Computed values

beta-Si3N4, Mg_Si, defect charge -2, Cs point symmetry by HSE06 at r2SCAN's lattice => mean distance from Mg to 4 N neighbours (for the defect's Mg) 1.943 Å